Calculated properties

crystal	space group	functional	average electron effective mass [m_e]
C20H16O2	P-1	r2SCAN+rVV10	17.00